First-principles data

| Formula | Symmetry | Theory | Formation energy from the elements [eV atom⁻¹] | experiment |
|---|---|---|---|---|
| Al2TiO5 | Amm2 | r2SCAN+rVV10 | -3.33 | Al2TiO5 (Cmcm): formation enthalpy = -2607 kJ/mol, or -3.3775 eV/atom (298 K) |